Simulation summary

compound, symmetry, method, result
C13H13ClN4O7, P-1, r2SCAN+rVV10, occupation n_2p per N atom 3.1; centroid of the occupied N 2p PDOS (E_VBM = 0) -6.26 eV; occupation n_3p per Cl atom 1.4; centroid of the occupied Cl 3p PDOS (E_VBM = 0) -8.07 eV
CaIn2ZrO6, R3, DFT-r2SCAN, occupation n_5s per In atom 0.6; centroid of the occupied In 5s PDOS (E_VBM = 0) -4.56 eV; occupation n_5p per In atom 0.7; centroid of the occupied In 5p PDOS (E_VBM = 0) -2.65 eV; occupation n_4d per Zr atom 1.7; centroid of the occupied Zr 4d PDOS (E_VBM = 0) -2.63 eV
Pb2ZrTiO6, Cm, DFT-r2SCAN, occupation n_3d per Ti atom 2.0; centroid of the occupied Ti 3d PDOS (E_VBM = 0) -3.24 eV; occupation n_2p per O atom 4.9; centroid of the occupied O 2p PDOS (E_VBM = 0) -2.40 eV
ordered Zr0.5Ti0.5Au3, C2/m, DFT-r2SCAN, "occupation n_4d per Zr atom 3.1; zirconium 4d band centre (filled states only, Fermi level at zero) -2.99 eV; occupation n_3d per Ti atom 2.9; titanium 3d band centre (filled states only, Fermi level at zero) -1.92 eV; occupation n_5d per Au atom 9.6; gold 5d band centre (filled states only, Fermi level at zero) -4.92 eV"
Sr4F9, I4/mmm, DFT-r2SCAN, occupation n_2p per F atom 5.7; centroid of the occupied F 2p PDOS (E_VBM = 0) -1.13 eV
Fe6AlGe, P4/mmm, DFT-r2SCAN, "occupation n_4p per Ge atom 3.4; germanium 4p band centre (filled states only, Fermi level at zero) -4.60 eV"
SrPtNpO6, P-31c, DFT-r2SCAN, occupation n_5d per Pt atom 7.5; centroid of the occupied Pt 5d PDOS (E_VBM = 0) -3.94 eV; occupation n_6d per Np atom 1.6; centroid of the occupied Np 6d PDOS (E_VBM = 0) -4.27 eV; occupation n_5f per Np atom 3.6; centroid of the occupied Np 5f PDOS (E_VBM = 0) -1.70 eV
TiNb5Sn2, P-4m2, DFT-r2SCAN, "occupation n_3d per Ti atom 2.8; titanium 3d band centre (filled states only, Fermi level at zero) -1.29 eV; occupation n_4d per Nb atom 4.3; niobium 4d band centre (filled states only, Fermi level at zero) -1.77 eV; occupation n_5s per Sn atom 1.2; tin 5s band centre (filled states only, Fermi level at zero) -8.31 eV"
ZrFe6Ge6, Immm, DFT-r2SCAN, "occupation n_4p per Ge atom 3.0; germanium 4p band centre (filled states only, Fermi level at zero) -4.16 eV"
LaMn6Sn4Ge2, P6/mmm, DFT-r2SCAN, "occupation n_5s per Sn atom 1.5; tin 5s band centre (filled states only, Fermi level at zero) -7.42 eV; occupation n_5p per Sn atom 2.9; tin 5p band centre (filled states only, Fermi level at zero) -3.19 eV; occupation n_4s per Ge atom 1.5; germanium 4s band centre (filled states only, Fermi level at zero) -9.14 eV"
Bi2NiRuO6, P21/c, r2SCAN+U, occupation n_6s per Bi atom 1.8; centroid of the occupied Bi 6s PDOS (E_VBM = 0) -9.23 eV; occupation n_6p per Bi atom 1.3; centroid of the occupied Bi 6p PDOS (E_VBM = 0) -4.84 eV; occupation n_3d per Ni atom 8.2; centroid of the occupied Ni 3d PDOS (E_VBM = 0) -4.01 eV
Hf2V3Ir, R-3m, DFT-r2SCAN, "occupation n_5d per Hf atom 3.1; hafnium 5d band centre (filled states only, Fermi level at zero) -1.78 eV; occupation n_3d per V atom 3.9; vanadium 3d band centre (filled states only, Fermi level at zero) -1.48 eV; occupation n_5d per Ir atom 7.8; iridium 5d band centre (filled states only, Fermi level at zero) -3.80 eV"
Ag4AsSe3, Cc, DFT-r2SCAN, "occupation n_4p per Se atom 4.6; selenium 4p band centre (filled states only, Fermi level at zero) -3.48 eV"
Er6Zn23Ge, Fm-3m, DFT-r2SCAN, "occupation n_5d per Er atom 2.9; erbium 5d band centre (filled states only, Fermi level at zero) -2.20 eV; occupation n_3d per Zn atom 10; zinc 3d band centre (filled states only, Fermi level at zero) -7.61 eV; occupation n_4s per Ge atom 1.3; germanium 4s band centre (filled states only, Fermi level at zero) -8.23 eV"
Na2PaU2S6, C2/m, r2SCAN+rVV10, occupation n_6d per Pa atom 2.4; occupation n_5f per Pa atom 1.8; centroid of the occupied Pa 5f PDOS (E_VBM = 0) -1.24 eV; occupation n_6d per U atom 2.1; occupation n_5f per U atom 3.1; centroid of the occupied U 5f PDOS (E_VBM = 0) -0.65 eV
La4PN2Te2, C2/m, r2SCAN+rVV10, occupation n_5d per La atom 1.8; centroid of the occupied La 5d PDOS (E_VBM = 0) -2.32 eV; occupation n_4f per La atom 0.2; centroid of the occupied La 4f PDOS (E_VBM = 0) -1.08 eV; occupation n_3p per P atom 3.7; centroid of the occupied P 3p PDOS (E_VBM = 0) -1.37 eV
LaPt2Cu, R-3m, DFT-r2SCAN, "occupation n_3d per Cu atom 9.7; copper 3d band centre (filled states only, Fermi level at zero) -2.86 eV"
K3Ti(O2)2F3, Cmcm, DFT-r2SCAN, occupation n_3p per K atom 6.0; centroid of the occupied K 3p PDOS (E_VBM = 0) -12.28 eV; occupation n_3d per Ti atom 1.9; centroid of the occupied Ti 3d PDOS (E_VBM = 0) -3.83 eV; occupation n_2p per O atom 4.4; centroid of the occupied O 2p PDOS (E_VBM = 0) -3.33 eV
CaLaNi4Ge4, P4/mmm, DFT-r2SCAN, "occupation n_4s per Ge atom 1.5; germanium 4s band centre (filled states only, Fermi level at zero) -9.05 eV; occupation n_4p per Ge atom 3.2; germanium 4p band centre (filled states only, Fermi level at zero) -3.25 eV"
YIrGe2, Immm, DFT-r2SCAN, "occupation n_4d per Y atom 2.1; yttrium 4d band centre (filled states only, Fermi level at zero) -2.86 eV; occupation n_5d per Ir atom 8.1; iridium 5d band centre (filled states only, Fermi level at zero) -3.16 eV; occupation n_4s per Ge atom 1.4; germanium 4s band centre (filled states only, Fermi level at zero) -9.07 eV"
PdAgAl2, P4/mmm, DFT-r2SCAN, "occupation n_4d per Pd atom 9.4; palladium 4d band centre (filled states only, Fermi level at zero) -4.12 eV; occupation n_4d per Ag atom 9.7; silver 4d band centre (filled states only, Fermi level at zero) -6.52 eV; occupation n_3p per Al atom 2.4; aluminum 3p band centre (filled states only, Fermi level at zero) -4.40 eV"
Cs2ZnBiH, P2_1/m, r2SCAN+rVV10, occupation n_6p per Bi atom 4.6; centroid of the occupied Bi 6p PDOS (E_VBM = 0) -0.86 eV; occupation n_1s per H atom 1.6; centroid of the occupied H 1s PDOS (E_VBM = 0) -3.67 eV
Pd8SnGe2, Immm, DFT-r2SCAN, "occupation n_4d per Pd atom 9.3; palladium 4d band centre (filled states only, Fermi level at zero) -3.08 eV; occupation n_5s per Sn atom 1.3; tin 5s band centre (filled states only, Fermi level at zero) -8.26 eV; occupation n_5p per Sn atom 2.5; tin 5p band centre (filled states only, Fermi level at zero) -4.30 eV"
C23H40N2O5, P1, r2SCAN+rVV10, occupation n_2p per N atom 3.8; centroid of the occupied N 2p PDOS (E_VBM = 0) -4.78 eV
Sc2Ru5GaSi2, P4/mbm, DFT-r2SCAN, "occupation n_4p per Ga atom 2.2; gallium 4p band centre (filled states only, Fermi level at zero) -3.03 eV; occupation n_3p per Si atom 2.6; silicon 3p band centre (filled states only, Fermi level at zero) -4.20 eV"
LiAg, I4_1/amd, DFT-r2SCAN, "occupation n_4d per Ag atom 9.9; silver 4d band centre (filled states only, Fermi level at zero) -4.91 eV"
La2ZnN2, I4/mmm, DFT-r2SCAN, "occupation n_2p per N atom 4.0; nitrogen 2p band centre (filled states only, Fermi level at zero) -3.14 eV"
K3Np(PO4)2, P21/m, r2SCAN+U, occupation n_3p per P atom 1.0; centroid of the occupied P 3p PDOS (E_VBM = 0) -7.12 eV; occupation n_2p per O atom 5.0; centroid of the occupied O 2p PDOS (E_VBM = 0) -4.78 eV
YHCl2, P63/mmc, r2SCAN+rVV10, occupation n_4d per Y atom 1.8; occupation n_1s per H atom 1.2; centroid of the occupied H 1s PDOS (E_VBM = 0) -1.89 eV; occupation n_3p per Cl atom 5.4; centroid of the occupied Cl 3p PDOS (E_VBM = 0) -2.30 eV
K3InNp2O9, P-3m1, r2SCAN+U, occupation n_3p per K atom 6.0; centroid of the occupied K 3p PDOS (E_VBM = 0) -11.54 eV; occupation n_5s per In atom 0.6; centroid of the occupied In 5s PDOS (E_VBM = 0) -5.45 eV; occupation n_5p per In atom 0.7; centroid of the occupied In 5p PDOS (E_VBM = 0) -3.13 eV
Li2Mn3SbO8, P-1, r2SCAN+U, occupation n_3d per Mn atom 4.9; centroid of the occupied Mn 3d PDOS (E_VBM = 0) -4.09 eV; occupation n_5s per Sb atom 0.7; centroid of the occupied Sb 5s PDOS (E_VBM = 0) -8.95 eV; occupation n_5p per Sb atom 1.1; centroid of the occupied Sb 5p PDOS (E_VBM = 0) -5.88 eV
La2Zn4Al3Sn, P-4m2, DFT-r2SCAN, "occupation n_5d per La atom 2.5; lanthanum 5d band centre (filled states only, Fermi level at zero) -2.24 eV; occupation n_4f per La atom 0.2; lanthanum 4f band centre (filled states only, Fermi level at zero) -1.54 eV; occupation n_3d per Zn atom 9.9; zinc 3d band centre (filled states only, Fermi level at zero) -7.72 eV"